monoclinic Ba₃P₂S₈ in P2₁/c, #14 was studied in r2SCAN+rVV10, where its bulk modulus equals 36 GPa.
monoclinic Y₂Mg₃Ru₂ in C2/m, #12 was studied in r2SCAN, where its bulk modulus equals 64 GPa.
monoclinic Cr₂VTe₄ in C2/m, #12 was studied in r2SCAN, where its bulk modulus equals 52 GPa.
orthorhombic KCu₂VSe₄ in Ama2, #40 was studied in r2SCAN, where its bulk modulus equals 24 GPa.
Sr2PtHfO6 in P21/c was studied in r2SCAN, where its bulk modulus equals 181 GPa.
orthorhombic La₂Ga₄O₉ in Pbam, #55 was studied in r2SCAN, where its bulk modulus equals 119 GPa.
Within r2SCAN, YPd2Sn2 in P4/nmm is found to have a bulk modulus of 104 GPa.
trigonal Mg₆Ag₂Zn in P-3m1, #164 was studied in r2SCAN, where its bulk modulus equals 54 GPa.